Calculated properties

| formula | space group | case | theory | remark | result |
|---|---|---|---|---|---|
| rock-salt gallium monotelluride | Fm-3m | - | PBEsol | - | DOS within ~0.4 eV of EF 0.399 states/eV per atom |
| ScCoBC | Pmm2 | 2 + 2 superlattice | HSE06 | - | DOS within ~0.4 eV of EF 0.323 states/eV per atom |
| orthorhombic NbVCrAl | Ama2 | - | v2-sregTM | doubtful: the average over energy may be far from the value at the Fermi level itself, and can even change the other way | DOS within ~0.4 eV of EF 1.135 states/eV per atom |
| rhombohedral Ca4CdSn2 | R-3m | - | r2SCAN+rVV10 | - | DOS within ~0.4 eV of EF 0.222 states/eV per atom |
| Mn2Fe4SnSi | P4/nmm | 2 + 2 superlattice | rMS-RPBEl | - | DOS within ~0.4 eV of EF 0.709 states/eV per atom; largest local spin magnetic moment μ_spin 2.765 μ_B |
| VCoSiGe | Pmm2 | 1 + 1 superlattice | HSE06 | - | DOS within ~0.4 eV of EF 0.397 states/eV per atom |
| bct elemental tin | I4/mmm | - | HSE06 | - | DOS within ~0.4 eV of EF 0.471 states/eV per atom |
| hexagonal Co10CuPd | P-6m2 | 1/1 superlattice | PBEsol | - | DOS within ~0.4 eV of EF 0.973 states/eV per atom; near-EF spin polarization -48.54 %; largest local spin magnetic moment μ_spin 1.682 μ_B |
| Cu2SiGeAs2Te2 | R3m | 2 + 2 superlattice | HSE06 | - | DOS within ~0.4 eV of EF 0.174 states/eV per atom |
| FeCoZnSi | P4/mmm | 1 + 1 superlattice | r2SCAN | - | DOS within ~0.4 eV of EF 0.875 states/eV per atom |
| tetragonal LaFe2Sn2 | I4/mmm | - | BEEF-vdW | - | DOS within ~0.4 eV of EF 0.884 states/eV per atom; near-EF spin polarization -41.08 %; largest local spin magnetic moment μ_spin 2.651 μ_B |
| tetragonal ScPtPdZn | I-4m2 | - | vdW-DF-cx | - | DOS within ~0.4 eV of EF 0.411 states/eV per atom |
| Sr2AgPdAu8 | P-6m2 | 2 + 2 superlattice | MS-B86bl | - | DOS within ~0.4 eV of EF 0.339 states/eV per atom |
| tetragonal BaPtSnGe2 | I4mm | - | MS2 | - | DOS within ~0.4 eV of EF 0.362 states/eV per atom |
| orthorhombic La2Au2AlInGa4 | Pmm2 | 1/1 superlattice | SCAN+rVV10 | - | DOS within ~0.4 eV of EF 0.273 states/eV per atom |
| tetragonal SrMg2CuIn | I4mm | - | vdW-DF-cx | - | DOS within ~0.4 eV of EF 0.597 states/eV per atom |